Computed values

Ru(acac)3 adsorbed on hydroxylated monoclinic HfO2(-111), with 2.3 terminal OH and 2.3 bridging OH per nm², coverage 0.57 per nm², intact | r2SCAN+rVV10 (remark: partly dissociated, with a bond stretched by over 18%) | surface preparation energy (distortion to the adsorption geometry): 1.34 eV | adsorbate strain energy (distortion/interaction analysis): 2.74 eV | interaction energy between the deformed adsorbate and the deformed surface: -6.36 eV | nonlocal dispersion contribution to the adsorption energy: -1.18 eV
α-cristobalite SiO2(101) (4.9 single silanols per nm²) with adsorbed Ge2H6, adsorbed as the whole molecule, 0.61 per square nanometre | r2SCAN+rVV10 | surface preparation energy (distortion to the adsorption geometry): 0.01 eV | adsorbate strain energy (distortion/interaction analysis): 0.00 eV | interaction energy between the deformed adsorbate and the deformed surface: -0.37 eV | nonlocal dispersion contribution to the adsorption energy: -0.23 eV